cubic Cr2MgO4 (100) (#227)
functional: DFT (r2SCAN)
remark: may be polar
surface energy σ: 2.0 J/m²

rhombohedral InKO2 (#166)
functional: hybrid DFT (HSE06)
calculated Eg (direct): 3.87 eV